Calculated properties

compound & symmetry & case & theory & remark & formation energy [eV per atom] \\
\hline
Cr4Fe2AlGa & #59 & superlattice with 2/2 periodicity & SevenNet-0 (machine-learned potential) & - & -0.15 \\
TaPd2Ni & #139 & - & r²SCAN+rVV10 & - & -0.40 \\
BaSrRuNbO6 & F-43m & 1 + 1 superlattice & SevenNet-l3i5 (machine-learned potential) & - & -2.34 \\
Ba2Sr2SeSTe2 & #25 & superlattice with 1/1 periodicity & r2SCAN & - & -2.19 \\
Sc6In2CN & #123 & superlattice with 2/2 periodicity & r2SCAN & - & -1.07 \\
UNi4Sn & F-43m & - & HSE06 & doubtful: it includes the strain energy of another functional's geometry & -0.16 \\
YZn2AlGa & #28 & superlattice with 2/2 periodicity & PET-MAD-S 1.6 (machine-learned potential) & - & -0.47 \\
MgIrRuCoC & Pmmm & 1 + 1 superlattice & BLYP & - & -0.13 \\
Ti2TaMoCu2 & P4mm & 1 + 1 superlattice & r2SCAN & - & -0.15 \\
TiTcPdAl & #216 & - & RPA@r²SCAN & - & -0.68 \\
Pt3PdCoNiSi6 & #6 & - & OFR2 & doubtful: it includes the strain energy of another functional's geometry & -0.50 \\
TaCo2Al & #225 & - & PBEsol & - & -0.48 \\
LiSmTe2 & R-3m & - & PBEsol & - & -1.19 \\
ZrTiGe4 & #38 & - & PBEsol & - & -0.60 \\
ScCoBC & #25 & superlattice with 2/2 periodicity & MACE-MPA-0 (machine-learned potential) & - & -0.34 \\
IrRhGe2 & P21/c & 2 + 2 superlattice & PET-MAD-S 1.6 (machine-learned potential) & - & -0.45 \\
Hf2ZrTaW4Si4 & Amm2 & 1 + 1 superlattice & r2SCAN & - & -0.41 \\
HfTiZr2Ta4Ge4 & P4mm & 1 + 1 superlattice & PET-MAD-S 1.6 (machine-learned potential) & - & -0.63 \\
FeCo2Ir2ZnGa2 & #99 & superlattice with 1/1 periodicity & vdW-DF2 & doubtful: it includes the strain energy of another functional's geometry & -0.03 \\
TiPdSi & #62 & - & PBEsol & - & -0.93 \\
Ta3Ti3Ge2 & #148 & superlattice with 2/2 periodicity & SCAN+rVV10 & doubtful: it includes the strain energy of another functional's geometry & -0.35 \\
Au2In2Bi & #164 & - & PET-MAD-S 1.6 (machine-learned potential) & - & -0.16 \\
MgTiIrZn & #216 & - & PBEsol & - & -0.44 \\
SrLi2O2 & #141 & - & MACE-MPA-0 (machine-learned potential) & - & -2.10 \\
VFeNiPt & #123 & superlattice with 1/1 periodicity & PET-OMat-S (machine-learned potential) & - & -0.27 \\
SrCaGe2O6 & #123 & superlattice with 1/1 periodicity & RPA@r²SCAN & - & -2.48 \\
Po3As2 & #166 & - & r²SCAN+D3(BJ) & - & 0.08 \\
CaCo2SiGe & #107 & - & SevenNet-l3i5 (machine-learned potential) & - & -0.57 \\
Ca2SnPbAsP & #6 & superlattice with 2/2 periodicity & LDA & doubtful: it includes the strain energy of another functional's geometry & -0.73 \\
Ge2InGaBi2Se2 & P3m1 & 2 + 2 superlattice & r²SCAN+D3(BJ) & - & -0.22 \\
Ni2TeS6 & #162 & - & r2SCAN & doubtful: it includes the strain energy of another functional's geometry & -0.09 \\
Hg2SnGeP4 & #82 & - & LDA & doubtful: it includes the strain energy of another functional's geometry & 0.00 \\